CrB-type ScSi in Cmcm by revTPSS => formation energy from the elements -0.94 eV atom⁻¹
tetragonal PmCd₂Sn in P4/mmm, #123 by DFT (r2SCAN) => formation energy from the elements -0.50 eV atom⁻¹
orthorhombic ZrTa₂N in Cmmm, #65 by DFT (r2SCAN) => formation energy from the elements -0.85 eV atom⁻¹
magnesite (MgCO3) in R-3c by r2SCAN+rVV10 => formation energy from the elements -2.26 eV atom⁻¹ [experimental value: formation enthalpy = -266 kcal/mol (298 K)]
triclinic In₃Al₈BiP₁₂ in P1, #1 by DFT (r2SCAN) => formation energy from the elements -0.53 eV atom⁻¹
orthorhombic MnFe₅ in Amm2, #38 by DFT (r2SCAN) => formation energy from the elements 0.15 eV atom⁻¹
HfSe2S in P21/m by DFT (r2SCAN) => formation energy from the elements -1.25 eV atom⁻¹
cubic PtZnSb in F-43m, #216 by DFT (r2SCAN) => formation energy from the elements -0.47 eV atom⁻¹
rhombohedral SnSb₂Te₄ in R3m, #160 by r2SCAN+rVV10 => formation energy from the elements -0.17 eV atom⁻¹ [experimental value: SnSb2Te4 (R-3m): formation enthalpy = -140.4 kJ/mol (298 K, EMF)]
orthorhombic Y₂GaP in Cmcm, #63 by hybrid DFT (HSE06) => formation energy from the elements -1.28 eV atom⁻¹
orthorhombic MgFeGaO₄ in Imma, #74 by DFT (r2SCAN) => formation energy from the elements -2.18 eV atom⁻¹
CaCu2Si in P63/mmc by DFT (r2SCAN) => formation energy from the elements -0.34 eV atom⁻¹
monoclinic LuGa₁₁Si₃₆C₃₆N₁₂ in Cm, #8 by DFT (r2SCAN) => formation energy from the elements -0.40 eV atom⁻¹
RuIn3 in P42/mnm by DFT (r2SCAN) => formation energy from the elements -0.24 eV atom⁻¹
Mg3PdAl4(HPO4)4(PO4)4·8H2O in P1 by DFT (r2SCAN) => formation energy from the elements -2.03 eV atom⁻¹
Ca3LaIr in C2/m by DFT (r2SCAN) => formation energy from the elements -0.34 eV atom⁻¹
In2TeS in P-6m2 by r2SCAN+rVV10 => formation energy from the elements -0.52 eV atom⁻¹
orthorhombic Sm₂RhGe₃ in Fmmm, #69 by DFT (r2SCAN) => formation energy from the elements -0.93 eV atom⁻¹
monoclinic MgCu₄₇Sn₁₆ in Cm, #8 by DFT (r2SCAN) => formation energy from the elements 0.03 eV atom⁻¹
monoclinic Cs₂SiSe₄ in C2/m, #12 by DFT (r2SCAN) => formation energy from the elements -1.04 eV atom⁻¹
orthorhombic ordered Sn₀.₇₅Ge₀.₂₅O₂ in Immm, #71 by DFT (r2SCAN) => formation energy from the elements -1.82 eV atom⁻¹
orthorhombic Ta₂Ni₃S₈ in Pbam, #55 by r2SCAN+rVV10 => formation energy from the elements -0.88 eV atom⁻¹
tetragonal Pt₇InGe₂ in I4/mmm, #139 by DFT (r2SCAN) => formation energy from the elements -0.44 eV atom⁻¹
matlockite-type BaClF in P4/nmm by DFT (r2SCAN) => formation energy from the elements -3.64 eV atom⁻¹